{"compound": "amorphous In-Ga-O with In:Ga = 1:1", "system": "O atom (bonded to 2 In and 1 Ga; 3.98 Å from the defect) at interstitial H (charge +1; as a hydroxyl; nearest metals Ga at 2.5 Å, Ga at 2.6 Å, In at 2.7 Å, In at 3.0 Å and In at 3.0 Å)", "method": "r2SCAN", "remark": "not checked against measurements; a learned potential made the glass; without the cell's charged background, about 0.2 eV higher per unit of positive charge; with the core hole its sign may differ", "initial-state O 1s binding-energy shift (relative to its element's mean in the defect-free film) [eV]": -0.40, "initial-state O 1s binding-energy shift (relative to the same atom without the defect) [eV]": 0.06}
{"compound": "hexagonal LuOs3B2", "space_group": "P6/mmm", "system": "r2SCAN-relaxed structure", "method": "HSE06", "ballistic conductance per area (across the (0001) plane) [×10¹⁵ S/m²]": 0.741, "ballistic conductance per area (across the (10-10) plane) [×10¹⁵ S/m²]": 0.562, "ballistic conductance per area (across the (11-20) plane) [×10¹⁵ S/m²]": 0.573, "ballistic conductance per area (across the (10-11) plane) [×10¹⁵ S/m²]": 0.690}
{"compound": "the reaction CH3NCH2* → CH2NCH2* + H* on Si-terminated PtSi(011) (axes b < a < c)", "method": "rev-vdW-DF2", "remark": "this method missed its lab check; the barrier may be too low, as DFT didn't follow the whole path", "activation barrier from the adsorbed reactant [eV]": 1.15, "energy of the transition state relative to the gas-phase reactant [eV]": -0.81}
{"compound": "bare TiN(100)", "system": "reaction RuCp2 → C10H9Ru* + H* (by C-H scission, on the surface's metal atoms; RuCp2 = bis(cyclopentadienyl)ruthenium) at a full inhibitor layer of bis(dimethylamino)dimethylsilane (bound by SiMe2(NMe2)2 → SiC4H12N* + C2H6N*; 1.1 per nm²), less one molecule per cell,, 1.78 nm² cell, gas at 10 Pa", "method": "transition-state theory on optB88-vdW//r²SCAN+rVV10", "remark": "not checked against measurements; an unconfirmed saddle; with estimated vibrations", "Arrhenius activation energy of the reaction from the adsorbed state (250 °C) [eV]": 0.87, "log10 of the rate constant of the reaction from the adsorbed state in s⁻¹ (250 °C)": 4.4, "log10 of the reaction probability per collision (250 °C)": -4.4}
{"compound": "OH/H-terminated Ge(100)-(2×1) (one of each per dimer, all OH on the same side of the dimer row)", "system": "band of the O-H stretch of weakly hydrogen-bonded OH bonded to Ge (2 modes per cell) at the reacting site after the step O-H* + SiMe3(NMe2) → O-SiMe3* + HNMe2, supercell cross-section 1.3 nm²", "method": "PBEsol", "remark": "the product may have lower forms", "harmonic wavenumber (intensity-weighted mean) [cm-1]": 3453}
{"compound": "hydroxylated monoclinic HfO2(001) (bridging OH density 7.6 nm⁻²)", "system": "gain peak (mostly the umbrella of CH3 bonded to Si) in the infrared difference spectrum (after less before, reacting groups only, field normal to the surface, 20 cm-1 line width) of the step O-H* + SiMe3(NMe2) → O-SiMe3* + HNMe2, supercell cross-section 1.1 nm²", "method": "r²SCAN+rVV10", "remark": "not checked against measurements; the product may have lower forms", "infrared intensity gained (per cell, as that of one line of the same height) [km/mol]": 19}
{"compound": "gaseous hydroxytrimethylsilane (SiMe3(OH))", "system": "C atom (bonded to 3 H and Si; one of 3 alike), gas phase, single molecule", "method": "r²SCAN on r²SCAN+rVV10 geometries", "Bader charge of C (ground state) [e]": -0.76, "Bader charge of C (with the core hole, counting its charge) [e]": -1.40, "range of the initial-state C 1s shifts over the like atoms (highest less lowest) [eV]": 0.08}
{"compound": "h-boron nitride", "space_group": "P63/mmc", "system": "Cr_i defect", "method": "r²SCAN+rVV10 with HSE06 band edges", "remark": "a lower state may be missing; an unsure finite-size correction; such peaks were too low in GaN", "emission peak if radiative (electron capture at charge +2) [eV]": 3.26}
{"compound": "the gas-phase ion-pair formation e⁻ + RuCpH(CO)2 → RuH(CO)2⁺ + Cp⁻ + e⁻", "method": "ωB97M-V//ωB97X-D3(BJ)", "remark": "not checked against measurements", "thermochemical threshold energy at 0 K [eV]": 10.08}
{"compound": "TiBr4 adsorbed on Si-terminated C54-TiSi2(111) precovered with 8.8 Br per nm²", "system": "1.36 nm² cell", "method": "rev-vdW-DF2", "remark": "this method missed its lab check on clean surfaces; the surface itself rearranges; it may split as it lands; the layer has a lower arrangement that the search missed; the search may have missed a lower arrangement of the layer; may include a further rebuilding of the surface; the layer is metastable", "adsorption energy (negative if bound) [eV]": -0.46}
{"compound": "an O vacancy with added S near the interface of amorphous HfO2 on amorphous In3GaZn2O8", "system": "0.1 Å into the amorphous HfO2 from interface 1", "method": "HISS", "remark": "one site in one model; includes a wider rearrangement of the stack; the same calculation in HSE06 missed its lab check", "transition level above valence band of amorphous In3GaZn2O8 (+4/+2) [eV]": 1.97, "transition level above valence band of amorphous In3GaZn2O8 (+2/0) [eV]": 2.08}
{"compound": "zinc blende AlN with Dy on 16.7% of the cation sites", "system": "stress-free, one quasi-random Al40Dy8N48 cell", "method": "r2SCAN", "remark": "not checked against measurements", "lattice constant a [Å]": 4.516}